{"compound": "Cd3Se2Te", "space_group": "P3m1, No. 156", "method": "HSE06 hybrid DFT", "theoretical electronic band gap [eV]": 1.0}